Computed values

At the PBEsol level, orthorhombic Zr₂CoNi (Amm2, no. 38) (-3% [001] uniaxial strain, lateral dimensions fixed) shows a theoretical band gap of 0.0 eV.

According to PET-OMat-S (machine-learned potential), orthorhombic ordered LaMg₃Si₀.₅Ge₀.₅ (Amm2, no. 38) has a volume of 25 Å³ per atom.

According to GW (G₀W₀@HSE06), PbZn4SSe4 (I-4m2) has a theoretical band gap of 1.7 eV.

According to PBEsol, PdNi3Sn3 (Cm) has an energy of formation of -0.2 eV per atom.

According to vdW-DF3-opt2, HfTi3N2 (P4mm) (+1.5% uniaxial strain along [001]) has a theoretical band gap of 0.0 eV.

According to LDA, cubic NbS₂ (niobium disulphide) (Pa3̄, no. 205) has an energy of formation of -0.8 eV per atom. In experiments on NbS2 (phase not stated), the formation enthalpy is -356 kJ/mol (298.15 K).

At the PBEsol+SOC level, RbCuCoTe2 (I-4m2) shows a net moment of 0.5 μB per atom.

At the v2-sregTM level, monoclinic Co₂Ni₃Pt₃Al₄ (Pm, no. 6) (pressurized to 10 GPa) shows a net moment of 0.2 μB per atom.

At the r²SCAN level, orthorhombic AuPd₃ (Cmmm, no. 65) (pressurized to 3 GPa) shows a density of states within about 0.2 eV of the Fermi level of 1.384 states/eV per atom and a mean Fermi velocity of 2.814 10⁵ m/s.

At the HSE06 level, Mn4CuC2As (P-6m2) (on the lattice of Mn4AuC2As) shows a theoretical band gap of 0.0 eV.

At the HSE06 level, orthorhombic Cs₂SrTe₂ (Ibam, no. 72) shows a volume of 55 Å³ per atom.

According to r²SCAN, hexagonal BaPd₅ (P6/mmm, no. 191) has a density of states within about 0.2 eV of the Fermi level of 0.903 states/eV per atom.

According to MACE-MPA-0 (machine-learned potential), tetragonal MgCu₂Ga (I4̄m2, no. 119) has a volume of 14 Å³ per atom.

According to LDA, hexagonal ordered Ta₀.₃₇₅Nb₀.₆₂₅N (P6̄m2, no. 187) (ordered P6̄m2 structure with 19% unlike-atom pairs) (remark: doubtful: it includes the strain energy of another functional's geometry) has an energy relative to the P3m1 order of -0.553 meV/atom.

At the MS2 level, triclinic C₁₀H₁₂N₂O₈S₂ (P1̄, no. 2) (remark: doubtful: it includes the strain energy of another functional's geometry) shows an energy of formation of -0.4 eV per atom.

According to PBEsol, γ′-AlCo₃ (120° spin structure) has a net moment of 0.0 μB per atom.

At the HSE06 level, orthorhombic Ba₂PtCu (Amm2, no. 38) (remark: without LO-TO splitting) shows a top optical phonon of 127 cm⁻¹.

According to M06-SX, cubic Cr₃Os (Pm3̄n, no. 223) (remark: doubtful: the average over energy may be far from the value at the Fermi level itself, and can even change the other way) has a density of states within about 0.2 eV of the Fermi level of 0.672 states/eV per atom.

At the PBEsol level, FePd8Cu2 (C2/m) (-1% biaxial strain in the (001) plane) shows a longest distance from Fe to its first shell of neighbours of 2.710 Å and a strain normal to the (001) plane of 1.048 %.

At the PET-OMat-S (machine-learned potential) level, tetragonal WBO₄ (I4̄, no. 82) (remark: doubtful: it relaxed to a cell whose proportions differ from the given one's by over 8%) shows a shear modulus (Hill average) of 17.89 GPa, a Young's modulus (Hill average) of 41.11 GPa, an elastic constant C11 of 65.79 GPa, an elastic constant C12 of -29.06 GPa, an elastic constant C13 of 17.58 GPa and an elastic constant C33 of 42.87 GPa.

At the PBEsol level, cubic Fe₃CoN₄ (P4̄3m, no. 215) (biaxial ε∥ = +1%, (001) plane) shows a density of states within about 0.2 eV of the Fermi level of 0.537 states/eV per atom, an energy relative to the unstrained cell of 1.583 meV/atom and a mean in-plane stress, positive in tension of 2.791 GPa.

At the PBEsol level, rhombohedral AgBiTe₂ (silver bismuth ditelluride) (R3m, no. 160) shows an energy of formation of 0.0 eV per atom.

At the r²SCAN level, IrCuO3 (C2/m) shows a volume of 11 Å³ per atom.

At the TPSS level, trigonal LaYSn₂Sb₂O₁₂ (P31m, no. 157) shows a hole mass (harmonic mean over directions) of 3.145 m_e.

At the SevenNet-0 (machine-learned potential) level, rhombohedral La₂ScNi₉ (R3̄m, no. 166) shows a shear modulus (Hill average) of 38.14 GPa, a Young's modulus (Hill average) of 104.0 GPa, an elastic constant C11 of 177.9 GPa, an elastic constant C12 of 105.7 GPa, an elastic constant C13 of 90.12 GPa and an elastic constant C33 of 216.3 GPa.

According to PET-MAD-S 1.6 (machine-learned potential), AlN (F-43m) (+1.5% shear strain between [110] and [001]) has an energy relative to the unstrained cell of 1.470 meV/atom and a shear stress of 2.948 GPa.

According to PET-OMat-S (machine-learned potential), tetragonal MnAlPb (P4/nmm, no. 129) has an energy of formation of 0.1 eV per atom.

At the PET-MAD-S 1.6 (machine-learned potential) level, tetragonal Ta₅Pd₂ (I4/mmm, no. 139) (+1.2% uniaxial deformation along [100]) shows a volume of 17 Å³ per atom.

At the r2SCAN+rVV10 level, monoclinic Cr₃AgSe₈ (C2/m, no. 12) (ferromagnetic) shows a net moment of 0.3 μB per atom.

According to PBEsol, V11Co (Immm) (+2.4% uniaxial strain along [001]) has a volume of 13 Å³ per atom.

At the HSE06+D3(BJ) level, Sn2NbSe2Te4 (P3m1) shows a theoretical band gap of 0.0 eV.

At the r2SCAN+D3(BJ) level, Hf2SnS5Te (P3m1) (+3% biaxial strain in the (0001) plane) (remark: doubtful: the average over energy may be far from the value at the Fermi level itself, and can even change the other way) shows a density of states within about 0.2 eV of the Fermi level of 0.068 states/eV per atom.